DFT results

Compound & Space group & Theory & Remark & Highest phonon wavenumber at q = 0 (without LO–TO splitting) [cm-1] \\
\hline
BaGeO6Te & P-31c, #163 & r2SCAN & without LO-TO splitting & 733 \\
Mg6Sn2Ge & Immm & r2SCAN & without LO-TO splitting & 278 \\
F6GaRh & R-3, #148 & r2SCAN & without LO-TO splitting & 637 \\
N2Nd4Se3 & C2/c, #15 & r2SCAN & without LO-TO splitting & 573 \\